First-principles data

ZrC [Fm-3m], one F atom captured by the C monovacancy, F coordinated by 6 Zr by r²SCAN -> Bader charge of F -0.90 e, Bader volume of F 11.1 Å³
HF2⁻-induced splitting of Ti(OH)3-OTi(OH)3 (TiO2 model cluster) at its Ti–O bond under aqueous conditions, explicit solvation by 6 further H2O, 1 mol dm⁻³ etchant, mechanism in which the metal first coordinates the new ligand by LC-ωPBE-D3(BJ)/SMD//B3LYP-D4 (remark: this method missed its lab check; includes the metal's uptake of water; the metal may hold too few waters; forms with a further bridge, which can be much lower, were left out) -> Gibbs energy of the reactant complex relative to the separated reactants (25 °C) -8.1 kJ/mol, Gibbs energy of the first transition state relative to the separated reactants (Ti-F forms, 25 °C) -2.4 kJ/mol, Gibbs energy of the first intermediate relative to the separated reactants (with the bond whole and a new group other than water on the metal, 25 °C) -31.3 kJ/mol, Gibbs energy of the second transition state relative to the separated reactants (Ti-F forms, 25 °C) -20.3 kJ/mol, Gibbs energy of the second intermediate relative to the separated reactants (with the bond whole and a new group other than water on the metal, 25 °C) -56.4 kJ/mol, Gibbs energy of the third transition state relative to the separated reactants (Ti-O breaks, 25 °C) -27.5 kJ/mol
As replacing Ga near the interface between a HfO2 overlayer and GaAs(110), depth 1.1 Å into GaAs from interface 2 (bottom GaAs(110)/HfO2 interface), bonded to 3 As and 1 O by HSE (remark: one site in one model; includes a wider rearrangement of the stack; not converged with the cell's size; this method missed its lab check) -> effective correlation energy U (charge 0) 1.30 eV
oxygen vacancy close to the Si(001)–SiO2 interface in structural model 3, 0.9 Å into the Si from interface 1, total charge 0, reaction: Si-Si + H2O → Si-OH + H-Si by r²SCAN (remark: one path at one site in one model; the bonds that change differ from those named; the reactants have a lower arrangement; only H's modes are counted, with one too many at the saddle; not checked against measurements) -> zero-point correction to the forward barrier (with hydrogen) -0.060 eV, zero-point correction to the forward barrier (with deuterium) -0.043 eV, zero-point correction to the reverse barrier (with hydrogen) 0.046 eV, zero-point correction to the reverse barrier (with deuterium) 0.033 eV, zero-point correction to the reaction energy (with hydrogen) -0.106 eV, zero-point correction to the reaction energy (with deuterium) -0.075 eV
GaN, substitutional B on the Ga site neighboring a N interstitial, charge +3, Cs symmetry, local vibrational mode: the 12th highest of 13, in a phonon gap by r²SCAN -> share of the mode's kinetic energy (on the defect's N) 0.14, share of the mode's kinetic energy (on an N 1.32 Å from the defect's N, the higher in share of 2 such) 0.13, share of the mode's kinetic energy (on an N 1.32 Å from the defect's N, the lower in share of 2 such) 0.12, share of the mode's kinetic energy (on an N 1.45 Å from the defect's B) 0.10, share of the mode's kinetic energy (on an N 1.46 Å from the defect's B) 0.09, share of the mode's kinetic energy (on the defect's B) 0.07
amorphous InGaZnO_x (In/Ga/Zn molar ratio 2/3/1), O atom (bonded to 2 In and 1 Ga at 1.88 to 2.18 Å), quenched structure 3, no defects by HSE06 on r2SCAN geometries (remark: such values missed their lab check; a learned potential made the glass) -> quadrupole coupling C_Q of ¹⁷O 3.72 MHz
Cl2 on the unpassivated (111) face of bixbyite-phase Y2O3, coverage 0.52 per nm², reacted: split into Cl (on O) and Cl (on Y), 1 Cl-Cl bond opened by rev-vdW-DF2//r2SCAN+rVV10 (remark: not checked against measurements; other products may be lower) -> reactive adsorption energy from the gas (negative if exothermic) -2.52 eV
silicon vacancy near the interface of HfO2/SiO2 on the (110) surface of Si, on the Si side, 4.4 Å from interface 1 (SiO2 on the top (110) face of Si), site with 4 Si nearest neighbors by r²SCAN (remark: one site in one model; a nearby site is lower; a lower state of another sort isn't counted; the same calculation in HSE06 missed its lab check) -> transition level above valence band of Si (0/-1) 0.41 eV, transition level above valence band of Si (-1/-2) 0.72 eV
interstitial O in the coincidence interface of NiSi2(111), terminated by Si, with TiN(111), terminated by N, one impurity atom per 0.88 nm², near-coincidence match of 7:12 surface cells, in-plane rotation 10.9°, misfit accommodated by straining TiN -2.8% and -2.8% by r²SCAN (remark: not checked against measurements; an idealized interface, with no sites tried inside the TiN; the fracture surfaces are metastable; the conductor would break within itself first) -> free-surface segregation energy from an interstitial site in bulk NiSi2 (negative if bound) (solute on the TiN fracture surface) 0.57 eV
reaction ScCp3* → ScCp2* + (Cp)* on Al/Sc-terminated Al3Sc(111) precovered with 2.5 (Cp) per nm², lateral cell area: 2.03 nm² by harmonic transition-state theory on r2SCAN+rVV10//rev-vdW-DF2 (remark: the same calculation in rev-vdW-DF2 missed its lab check on clean surfaces' barriers; the surface itself rearranges; an adsorbed state may be short-lived; only an estimate, as no saddle converged; may be too fast, as any rise to the separated fragments isn't counted) -> log10 of the forward rate constant in s⁻¹ (200 °C) 4.6, log10 of the forward rate constant in s⁻¹ (300 °C) 6.2, log10 of the forward rate constant in s⁻¹ (400 °C) 7.3
bare TiN(100), ordered monolayer of the amine C4H11N (R-NH2 → RNH2*, R = butyl), 3.74 molecules per nm², 1 per cell by BEEF-vdW on rev-vdW-DF2 geometries (remark: this kind of calculation missed its lab check; such changes were mostly too negative; its size may be too small, as electrons can leak through the layer) -> change in work function on coating -1.32 eV
amorphous InGaZnO_x (In/Ga/Zn molar ratio 5/1/3), O atom (bonded to 3 In and 1 Zn at 1.98 to 2.27 Å), quenched structure 6, no defects by r²SCAN (remark: such values missed their lab check; a learned potential made the glass) -> quadrupole coupling C_Q of ¹⁷O -2.26 MHz, field-gradient asymmetry η 0.58
Ta2N [P-31m], diffusion of interstitial Br, at the energy maximum along the 3D migration pathway, 5 Ta and 3 N around Br, host Ta pushed off regular sites by r²SCAN (remark: rough, from a coarse k-mesh) -> relaxation volume 26.9 Å³
amorphous InGaZnO_x (In/Ga/Zn molar ratio 5/1/6), O atom (bonded to 1 In and 3 Zn; to 1 In and 2 Zn without the defect; 3.93 Å from the defect) at interstitial H (charge +1; as a hydroxyl; nearest metals Zn at 2.2 Å, In at 2.5 Å, Zn at 2.5 Å, In at 2.5 Å and In at 2.6 Å) by HSE06 on r2SCAN geometries (remark: such values missed their lab check; a learned potential made the glass) -> quadrupole coupling C_Q of ¹⁷O -3.19 MHz
non-crystalline GeS2, one CO2 molecule, at one supercell's bottleneck, with a closest O–S contact of 2.87 Å and its centre 1.87 Å from the nearest atom of the empty host by PBE0-D3(BJ) on r2SCAN+rVV10 geometries (remark: not checked against measurements; a learned potential made the glass; a structure isn't fully relaxed) -> barrier to diffusion (highest point of the easiest path through the glass, relative to the lowest site) 0.67 eV
the reaction Mo(CO)6* + O* → Mo(CO)5* + CO2* on Mo(321) precovered with 10.8 O per nm², 1.67 nm² cell by rev-vdW-DF2 (remark: this method missed its lab check on clean surfaces' barriers; an adsorbed state may be short-lived; the barrier may be too high, as the path starts above the reactants' lowest state) -> activation barrier from the separately adsorbed reactants 3.57 eV